Computed values

- tetragonal strontium titanate (I4/mcm), fluorine–magnesium complex (F$_\text{O}$–Mg$_\text{Ti}$), charge 0, spin 1/2, on the O site with 4 Sr and 2 Ti at a mean 2.49 Å, about C1 symmetry, nucleus: Sr with 11 O at 2.61 to 2.92 Å and 1 F at 2.97 Å, 2.72 Å from the atom with the most spin: r2SCAN on HSE06 geometries (remark: this charge is never the stable one; some of the distortion may be the host's own) ⁸⁷Sr quadrupolar coupling constant C$_Q$ -10.9 MHz, site spin magnetisation (Voronoi-cell integration) -0.002 electrons